Hf4VN4 [I4/m], (100) surface, 13.8 Å film | HSE06 hybrid DFT | calculated band gap 0.0 eV
VMoN2 [P-6m2], (11-20) surface, 8.4 Å film | DFT (PBEsol) | surface energy 2.9 J/m²
lanthanum tantalate [I4₁/a], (001) surface, thickness t = 8.6 Å | vdW-DF2 | calculated smallest direct gap 3.954 eV
NiBi₄ [P4/nbm], (101) surface, thickness t = 9.0 Å | DFT (PBEsol) | mean distance to the nearest neighbour 2.665 Å | distance between the film's outermost nuclei 7.056 Å | shortest distance between two atoms 2.587 Å